Relaxed structures from a DFT study of B on Ga's site at the Ga core of the 30° Shockley partial in GaAs (F-43m)

They can include metastable forms and reference structures, such as a clean host or a free molecule. Learned potentials proposed many of the starting structures, and made any amorphous part.

The defect in the dipole's cell (As288BGa287, charge -2), relaxed in r2SCAN:
576
Lattice="21.4436 -19.6645 0.9696 20.3312 19.6645 -0.8532 0 0 16.0337" pbc="T T T"
As 12.493 9.406 -0.365
Ga 28.744 10.202 -0.262
As 17.194 6.13 -0.189
As 24.158 6.125 -0.151
Ga 19.514 6.941 -0.154
Ga 26.46 6.947 -0.208
As 19.491 9.396 -0.164
As 26.434 9.393 -0.204
Ga 14.826 10.218 -0.235
Ga 21.809 10.212 -0.155
As 14.851 12.682 -0.204
As 21.941 2.856 -0.069
Ga 24.253 3.674 -0.085
As 21.814 12.667 -0.116
Ga 17.184 13.49 -0.129
Ga 24.128 13.489 -0.14
As 24.159 15.941 -0.063
Ga 15.157 0.39 0.035
As 17.243 15.946 -0.041
Ga 19.576 16.777 -0.01
As 12.894 -0.441 0.064
Ga 26.858 -2.855 0.231
Ga 12.953 -2.896 0.266
As 31.635 -3.578 0.392
Ga 10.733 -6.261 0.477
Ga 31.621 -6.062 0.492
As 10.718 -3.854 0.478
As 8.408 -7.024 0.617
Ga 6.134 -2.878 0.746
Ga 33.981 -2.78 0.867
As 6.214 -0.414 0.937
Ga 3.957 0.417 0.982
As 41.192 -0.424 1.115
Ga 38.911 0.415 1.171
As 4.223 2.874 1.215
As 34.135 -0.326 1.285
Ga 6.592 3.664 1.291
As 6.64 6.133 1.377
As 34.524 6.189 1.543
Ga 8.985 6.925 1.547
Ga 34.408 3.758 1.566
Ga 11.327 10.257 1.612
As 11.415 2.792 1.673
As 13.686 6.122 1.714
Ga 29.933 6.927 1.714
As 29.911 9.379 1.723
Ga 13.729 3.657 1.784
As 27.621 6.143 1.787
Ga 16.011 6.942 1.799
As 15.999 9.402 1.781
As 22.964 9.391 1.845
Ga 18.324 10.215 1.838
Ga 25.275 10.207 1.81
As 25.27 12.654 1.846
As 30.044 -0.397 1.943
As 18.44 2.856 1.9
As 25.439 2.865 1.929
As 32.053 3.103 1.914
Ga 20.751 3.67 1.914
Ga 27.747 3.698 1.869
As 20.683 6.124 1.858
Ga 22.994 6.94 1.852
As 18.34 12.672 1.877
Ga 20.662 13.49 1.898
As 9.514 -0.617 1.954
As 23.236 -0.412 2.046
Ga 11.702 0.356 2.046
Ga 18.58 0.403 2.046
Ga 25.538 0.414 2.012
As 20.709 15.945 1.984
Ga 23.03 16.778 1.966
As 16.291 -0.421 2.074
As 18.718 -16.786 2.213
Ga 21.035 -15.958 2.182
As 21.05 -3.682 2.185
Ga 16.401 -2.874 2.2
Ga 23.362 -2.863 2.189
As 21.105 -13.501 2.255
Ga 16.498 -12.669 2.315
Ga 23.428 -12.685 2.267
As 16.501 -10.222 2.335
As 23.451 -10.226 2.291
Ga 18.81 -9.405 2.292
Ga 25.777 -9.412 2.336
As 18.792 -6.953 2.27
As 25.769 -6.952 2.305
Ga 14.156 -6.159 2.34
Ga 21.103 -6.135 2.255
As 14.111 -3.709 2.275
As 28.053 -3.67 2.279
Ga 30.369 -2.809 2.318
Ga 28.094 -6.128 2.376
Ga 32.144 0.693 2.389
As 30.449 -10.257 2.478
Ga 11.88 -9.456 2.464
As 11.87 -7.021 2.482
As 32.791 -6.927 2.533
Ga 9.556 -2.97 2.465
Ga 7.247 -6.198 2.633
As 7.256 -3.762 2.701
Ga 35.129 -6.134 2.756
As 35.178 -3.671 2.846
Ga 37.539 -2.884 2.943
Ga 7.534 0.38 2.936
As 2.817 -0.421 2.977
Ga 0.54 0.418 3.038
As 37.769 -0.431 3.158
Ga 35.49 0.38 3.253
As 7.786 2.829 3.3
As 35.614 2.863 3.465
Ga 10.164 3.585 3.601
As 10.162 6.076 3.584
Ga 33.334 6.92 3.566
As 12.494 9.409 3.644
B 31.073 3.853 3.699
As 31.049 5.972 3.682
Ga 12.49 6.93 3.691
Ga 28.747 10.216 3.725
As 14.934 2.846 3.83
As 29.09 2.989 3.818
As 17.191 6.127 3.819
Ga 26.466 6.952 3.801
As 19.49 9.395 3.844
As 26.436 9.399 3.802
Ga 14.824 10.226 3.772
As 14.844 12.692 3.803
As 21.929 2.854 3.928
Ga 17.251 3.669 3.883
Ga 24.233 3.672 3.906
As 24.162 6.126 3.853
Ga 19.511 6.94 3.854
Ga 21.808 10.213 3.853
As 21.817 12.668 3.891
Ga 17.179 13.494 3.884
Ga 24.133 13.49 3.866
As 24.173 15.944 3.943
Ga 22.06 0.402 4.035
Ga 28.984 0.466 3.974
As 17.231 15.95 3.979
Ga 19.563 16.778 4.003
As 12.808 -0.444 4.109
As 19.765 -0.418 4.052
As 26.687 -0.364 4.053
Ga 15.096 0.394 4.056
As 22.176 -16.783 4.18
Ga 17.575 -15.958 4.234
Ga 24.515 -15.96 4.194
As 17.571 -3.698 4.206
As 24.554 -3.666 4.215
Ga 19.871 -2.871 4.176
Ga 26.875 -2.824 4.248
As 17.642 -13.501 4.301
As 24.585 -13.501 4.273
Ga 19.954 -12.68 4.268
Ga 26.923 -12.693 4.339
As 19.971 -10.223 4.292
Ga 15.325 -9.439 4.349
Ga 22.289 -9.404 4.291
As 15.316 -6.985 4.332
As 22.277 -6.946 4.268
Ga 17.62 -6.151 4.273
Ga 24.598 -6.126 4.293
Ga 12.944 -2.894 4.277
As 13.02 -10.294 4.44
As 26.952 -10.226 4.353
As 29.298 -6.93 4.405
As 31.653 -3.574 4.397
Ga 29.286 -9.408 4.457
Ga 10.702 -6.178 4.485
Ga 31.627 -6.06 4.498
As 10.666 -3.734 4.491
As 8.4 -7.007 4.615
Ga 6.162 -2.901 4.748
Ga 34.024 -2.818 4.857
As 6.309 -0.437 4.903
Ga 32.233 0.694 4.852
Ga 4.027 0.411 4.97
As 41.147 -0.421 5.14
Ga 38.859 0.416 5.209
As 4.236 2.872 5.219
As 34.348 -0.396 5.284
Ga 6.599 3.669 5.293
As 32.095 3.097 5.404
Ga 34.444 3.763 5.445
As 6.644 6.136 5.38
As 34.538 6.194 5.546
Ga 8.989 6.923 5.555
Ga 11.326 10.257 5.621
As 11.394 2.795 5.68
As 13.681 6.116 5.724
Ga 29.928 6.935 5.673
As 29.909 9.384 5.695
Ga 13.721 3.648 5.797
Ga 27.746 3.7 5.789
As 27.619 6.145 5.8
Ga 16.007 6.939 5.806
As 15.997 9.4 5.786
Ga 18.324 10.211 5.845
Ga 25.274 10.205 5.817
As 18.443 2.856 5.906
As 25.433 2.867 5.893
Ga 20.753 3.671 5.92
As 20.684 6.124 5.865
Ga 22.995 6.939 5.856
As 22.964 9.39 5.853
As 18.342 12.668 5.882
As 25.267 12.652 5.857
Ga 20.664 13.49 5.904
As 30.256 -0.33 5.961
Ga 18.592 0.404 6.036
Ga 25.5 0.415 6.035
As 20.715 15.945 5.986
Ga 23.035 16.781 5.969
As 16.307 -0.423 6.056
As 23.211 -0.414 6.062
Ga 11.59 0.359 6.085
As 18.703 -16.785 6.227
Ga 21.026 -15.958 6.197
As 21.047 -3.683 6.194
Ga 16.404 -2.875 6.199
Ga 23.357 -2.865 6.196
As 21.102 -13.501 6.266
Ga 16.505 -12.662 6.318
Ga 23.426 -12.68 6.277
As 16.504 -10.217 6.344
As 23.453 -10.221 6.299
Ga 18.812 -9.402 6.299
Ga 25.781 -9.406 6.344
As 18.791 -6.951 6.28
As 25.78 -6.943 6.312
Ga 14.159 -6.161 6.339
Ga 21.102 -6.135 6.263
As 14.115 -3.711 6.275
As 28.082 -3.646 6.286
Ga 30.405 -2.769 6.319
Ga 11.88 -9.457 6.447
Ga 28.107 -6.112 6.38
As 30.45 -10.259 6.487
As 11.871 -7.022 6.451
As 32.788 -6.928 6.543
Ga 7.244 -6.203 6.644
Ga 9.54 -2.976 6.558
As 7.243 -3.768 6.729
Ga 35.126 -6.137 6.773
As 35.167 -3.675 6.876
Ga 37.52 -2.873 6.962
As 9.573 -0.608 7.011
As 2.843 -0.418 6.955
Ga 0.564 0.417 7.02
Ga 7.396 0.393 6.967
As 37.69 -0.412 7.207
Ga 35.396 0.449 7.342
As 7.761 2.831 7.311
As 35.533 2.908 7.456
Ga 10.154 3.575 7.618
Ga 31.083 3.741 7.597
As 10.156 6.069 7.596
Ga 33.376 6.988 7.57
As 31.072 6.183 7.681
Ga 12.485 6.927 7.699
As 12.492 9.406 7.652
Ga 28.744 10.203 7.717
As 14.942 2.843 7.837
As 28.819 2.892 7.833
As 17.194 6.131 7.826
Ga 26.461 6.944 7.813
As 26.435 9.391 7.809
Ga 14.826 10.218 7.78
As 14.851 12.681 7.809
Ga 29 0.45 7.917
As 21.939 2.856 7.93
Ga 17.253 3.674 7.888
Ga 24.251 3.675 7.898
As 24.157 6.126 7.861
Ga 19.513 6.942 7.862
As 19.49 9.397 7.853
Ga 21.808 10.213 7.862
As 21.813 12.667 7.901
Ga 17.184 13.489 7.887
Ga 24.128 13.489 7.875
As 26.702 -0.404 8.029
Ga 22.041 0.404 8.05
As 17.243 15.945 7.975
As 24.158 15.942 7.954
Ga 19.575 16.778 8.007
As 12.894 -0.441 8.08
As 19.746 -0.414 8.066
Ga 15.156 0.39 8.05
As 22.181 -16.784 8.184
Ga 17.531 -15.959 8.234
Ga 24.519 -15.962 8.198
As 17.568 -3.686 8.215
As 24.543 -3.682 8.22
Ga 19.869 -2.866 8.185
Ga 26.862 -2.852 8.25
As 17.631 -13.502 8.311
As 24.587 -13.502 8.278
Ga 19.946 -12.685 8.277
Ga 26.925 -12.698 8.347
As 19.967 -10.228 8.299
Ga 22.284 -9.41 8.299
As 15.319 -6.962 8.342
As 22.273 -6.953 8.275
Ga 17.623 -6.138 8.283
Ga 24.593 -6.137 8.299
Ga 12.953 -2.896 8.28
As 13.038 -10.234 8.447
As 26.951 -10.23 8.361
Ga 15.341 -9.41 8.359
As 29.294 -6.932 8.414
As 31.643 -3.581 8.411
Ga 29.284 -9.409 8.464
Ga 10.733 -6.261 8.487
Ga 31.622 -6.064 8.509
As 10.718 -3.854 8.491
As 8.407 -7.024 8.614
Ga 6.133 -2.878 8.762
Ga 33.997 -2.804 8.882
As 6.213 -0.414 8.954
Ga 3.955 0.417 8.999
As 41.191 -0.423 9.131
Ga 38.91 0.414 9.186
As 4.22 2.874 9.234
As 34.156 -0.365 9.306
Ga 6.59 3.663 9.309
As 6.639 6.132 9.394
Ga 34.472 3.746 9.526
As 32.173 2.998 9.65
As 34.526 6.186 9.558
Ga 8.985 6.924 9.564
Ga 11.326 10.253 9.629
As 11.416 2.792 9.69
As 13.686 6.122 9.73
Ga 29.912 6.997 9.694
As 29.899 9.432 9.715
Ga 13.73 3.657 9.802
As 27.624 6.138 9.808
Ga 16.011 6.942 9.816
As 15.999 9.403 9.798
Ga 25.278 10.208 9.824
As 18.444 2.857 9.913
As 25.389 2.858 9.921
Ga 20.756 3.671 9.923
Ga 27.683 3.685 9.861
As 20.683 6.124 9.873
Ga 22.994 6.938 9.867
As 22.967 9.39 9.86
Ga 18.325 10.214 9.855
As 18.339 12.671 9.894
As 25.271 12.654 9.86
Ga 20.662 13.49 9.915
As 9.514 -0.617 9.966
As 30.044 -0.406 9.973
Ga 25.521 0.405 10.021
As 20.709 15.945 10.001
Ga 23.03 16.779 9.983
As 16.293 -0.418 10.09
As 23.223 -0.418 10.059
Ga 11.702 0.355 10.062
Ga 18.581 0.405 10.06
As 18.693 -16.785 10.219
Ga 21.017 -15.96 10.195
As 21.045 -3.685 10.2
Ga 16.403 -2.87 10.215
Ga 23.355 -2.869 10.203
As 21.1 -13.504 10.272
Ga 16.496 -12.668 10.331
Ga 23.425 -12.688 10.284
As 23.448 -10.229 10.307
Ga 18.812 -9.405 10.307
As 18.792 -6.953 10.286
As 25.767 -6.957 10.321
Ga 21.102 -6.138 10.27
As 14.113 -3.702 10.29
As 28.051 -3.677 10.297
Ga 30.371 -2.819 10.336
As 16.504 -10.22 10.352
Ga 25.774 -9.416 10.352
Ga 14.159 -6.151 10.354
Ga 28.092 -6.134 10.392
Ga 32.166 0.67 10.393
As 30.448 -10.259 10.495
Ga 11.885 -9.443 10.475
As 11.872 -7.009 10.495
As 32.791 -6.932 10.55
Ga 9.557 -2.97 10.479
Ga 7.25 -6.203 10.641
As 7.258 -3.765 10.714
Ga 35.133 -6.148 10.775
As 35.186 -3.69 10.865
Ga 37.542 -2.889 10.961
As 2.816 -0.42 10.994
Ga 7.535 0.378 10.953
Ga 0.537 0.418 11.055
As 37.777 -0.436 11.176
Ga 35.497 0.365 11.272
As 7.786 2.827 11.317
As 35.597 2.853 11.484
Ga 10.165 3.585 11.618
As 10.162 6.075 11.601
Ga 33.38 6.994 11.581
Ga 31.082 3.838 11.71
As 31.055 6.254 11.699
Ga 12.49 6.929 11.708
As 12.494 9.408 11.661
Ga 28.743 10.228 11.742
As 14.938 2.847 11.847
As 17.193 6.127 11.836
Ga 26.466 6.953 11.818
As 26.437 9.401 11.819
Ga 14.825 10.223 11.792
As 14.844 12.688 11.825
As 21.922 2.854 11.944
As 28.84 2.859 11.853
Ga 17.257 3.67 11.9
Ga 24.222 3.673 11.921
As 24.161 6.126 11.87
Ga 19.513 6.939 11.871
As 19.493 9.395 11.861
Ga 21.811 10.211 11.87
As 21.819 12.667 11.907
Ga 17.179 13.492 11.902
Ga 24.136 13.49 11.883
Ga 28.91 0.379 11.993
As 17.231 15.948 11.999
As 24.174 15.944 11.959
Ga 19.563 16.778 12.022
As 12.809 -0.442 12.126
As 19.763 -0.416 12.069
As 26.627 -0.422 12.068
Ga 15.099 0.396 12.073
Ga 22.056 0.402 12.051
As 22.161 -16.783 12.196
Ga 24.505 -15.962 12.21
As 17.574 -3.689 12.222
As 24.531 -3.692 12.231
Ga 19.873 -2.868 12.192
Ga 17.56 -15.966 12.254
As 17.635 -13.507 12.319
As 24.582 -13.503 12.29
Ga 19.947 -12.686 12.285
As 19.966 -10.229 12.309
Ga 22.282 -9.413 12.308
As 15.327 -6.96 12.349
As 22.267 -6.958 12.285
Ga 17.629 -6.139 12.29
Ga 24.586 -6.146 12.31
Ga 12.945 -2.891 12.294
Ga 26.846 -2.866 12.265
Ga 26.92 -12.696 12.356
As 26.949 -10.229 12.37
Ga 15.349 -9.406 12.366
As 29.296 -6.935 12.422
As 31.655 -3.583 12.415
As 13.05 -10.238 12.456
Ga 29.284 -9.411 12.474
Ga 10.703 -6.173 12.502
Ga 31.626 -6.067 12.515
As 10.666 -3.729 12.507
As 8.4 -6.998 12.632
Ga 6.166 -2.907 12.765
Ga 34.033 -2.843 12.875
As 6.31 -0.441 12.92
Ga 32.249 0.668 12.882
Ga 4.028 0.409 12.987
As 41.147 -0.421 13.159
Ga 38.859 0.415 13.23
As 4.234 2.87 13.232
As 34.363 -0.429 13.298
Ga 6.598 3.668 13.308
As 6.643 6.135 13.397
Ga 34.494 3.75 13.513
As 34.534 6.189 13.563
Ga 8.988 6.923 13.572
Ga 11.326 10.255 13.638
As 11.396 2.794 13.697
As 32.212 2.98 13.702
As 13.681 6.116 13.741
Ga 29.907 7.004 13.727
As 29.897 9.437 13.738
Ga 13.723 3.647 13.814
Ga 27.675 3.688 13.839
As 27.619 6.141 13.815
Ga 16.008 6.938 13.824
As 15.998 9.399 13.805
Ga 25.277 10.206 13.836
As 18.448 2.858 13.927
As 25.382 2.857 13.933
Ga 20.76 3.67 13.945
As 20.685 6.124 13.883
Ga 22.996 6.937 13.875
As 22.967 9.389 13.871
Ga 18.325 10.21 13.862
As 18.343 12.667 13.899
As 25.268 12.652 13.875
Ga 20.666 13.489 13.92
As 30.239 -0.349 13.961
As 20.716 15.944 14.003
Ga 23.037 16.78 13.986
As 16.309 -0.42 14.074
As 23.196 -0.422 14.082
Ga 11.59 0.359 14.103
Ga 18.595 0.406 14.056
Ga 25.483 0.403 14.057
Ga 21.014 -15.96 14.218
As 21.041 -3.687 14.212
Ga 16.406 -2.872 14.218
Ga 23.349 -2.872 14.215
As 18.686 -16.785 14.255
As 21.098 -13.503 14.283
Ga 16.501 -12.665 14.336
Ga 23.423 -12.684 14.294
As 23.45 -10.225 14.317
Ga 18.812 -9.404 14.317
As 18.79 -6.953 14.298
As 25.775 -6.95 14.33
Ga 21.099 -6.139 14.281
As 14.117 -3.706 14.293
As 28.072 -3.659 14.301
Ga 30.395 -2.781 14.332
As 16.505 -10.218 14.361
Ga 25.778 -9.411 14.362
Ga 14.162 -6.154 14.358
Ga 28.103 -6.121 14.398
As 30.449 -10.26 14.505
Ga 11.885 -9.443 14.469
As 11.873 -7.011 14.471
As 32.787 -6.93 14.561
Ga 9.541 -2.976 14.577
Ga 7.247 -6.209 14.669
As 7.245 -3.772 14.749
Ga 35.125 -6.139 14.797
As 35.164 -3.677 14.905
Ga 37.517 -2.873 14.981
As 9.575 -0.609 15.033
As 2.844 -0.419 14.973
Ga 0.565 0.417 15.038
Ga 7.397 0.391 14.983
As 37.688 -0.412 15.227
As 7.762 2.83 15.326
Ga 35.396 0.456 15.355
As 35.541 2.911 15.538
Ga 10.154 3.575 15.634
As 10.156 6.069 15.613
Ga 33.375 6.988 15.588
As 31.071 6.183 15.698
Ga 12.485 6.927 15.716
Ga 31.082 3.741 15.782
Ga 28.995 0.444 15.923
As 14.943 2.843 15.855
As 28.814 2.888 15.851
Ga 17.253 3.673 15.907
As 26.698 -0.407 16.044
As 19.746 -0.415 16.087
Ga 22.042 0.403 16.074
As 22.184 -16.784 16.199
Ga 24.521 -15.962 16.213
As 17.568 -3.687 16.234
As 24.541 -3.683 16.238
Ga 19.869 -2.867 16.204
Ga 17.537 -15.958 16.286
As 17.632 -13.501 16.33
As 24.587 -13.502 16.294
Ga 19.947 -12.684 16.296
As 19.967 -10.227 16.319
Ga 22.284 -9.41 16.317
As 22.272 -6.954 16.293
Ga 17.623 -6.139 16.301
Ga 24.592 -6.138 16.316
Ga 26.925 -12.698 16.364
As 26.951 -10.23 16.379
Ga 15.341 -9.411 16.374
As 15.319 -6.963 16.36
As 29.293 -6.931 16.432
As 13.038 -10.235 16.465
Ga 29.284 -9.408 16.481
